DFT results

formula & symmetry & case & method & result & measured \\
\hline
CaMgAu2In2 & P-3m1 & - & r2SCAN+SOC & electronic density of states near the Fermi level (within about 0.2 eV) 0.365 states/eV per atom & - \\
Al2PAs & R-3m & +1.6% biaxial strain in the (0001) plane & DFT (r2SCAN) & electronic density of states near the Fermi level (within about 0.2 eV) 0.301 states/eV per atom; E(ε) − E(0) 4.846 meV atom⁻¹; average in-plane stress (σxx + σyy)/2 (tensile > 0) 2.752 GPa & - \\
Mg2ScZn6 & P6/mmm & - & DFT-PBEsol & electronic density of states near the Fermi level (within about 0.2 eV) 0.498 states/eV per atom; Voigt–Reuss–Hill shear modulus 35.92 GPa; Hill Young's modulus EH 92.45 GPa; elastic tensor component C11 145.3 GPa; elastic tensor component C12 53.47 GPa; elastic tensor component C13 42.43 GPa & - \\
AgLa2 & P4/mmm & - & hybrid DFT (HSE06) & electronic density of states near the Fermi level (within about 0.2 eV) 0.959 states/eV per atom; Voigt–Reuss–Hill shear modulus 18.38 GPa; Hill Young's modulus EH 46.87 GPa; elastic tensor component C11 56.94 GPa; elastic tensor component C12 25.49 GPa; elastic tensor component C13 25.78 GPa & - \\
alpha′-CoFe & - & -3% equibiaxial strain in (111) & r2SCAN+SOC & electronic density of states near the Fermi level (within about 0.2 eV) 0.421 states/eV per atom; maximum site-projected spin moment 2.981 μB; maximum magnitude of the site-projected orbital moment 0.057 μB & unstrained CoFe (Pm-3m): ordered moment 2.9 μB (for Fe) \\
Pd5Sn & C2/m & +1.5% biaxial strain in the (010) plane & DFT (r2SCAN) & electronic density of states near the Fermi level (within about 0.2 eV) 0.638 states/eV per atom; E(ε) − E(0) 3.260 meV atom⁻¹; average in-plane stress (σxx + σyy)/2 (tensile > 0) 1.989 GPa & - \\
TaZr4Zn3 & P4/mmm & - & DFT (LDA) & electronic density of states near the Fermi level (within about 0.2 eV) 0.745 states/eV per atom & - \\
Hf4C2SiSn & P-6m2 & - & hybrid DFT (HSE06) & electronic density of states near the Fermi level (within about 0.2 eV) 0.249 states/eV per atom & - \\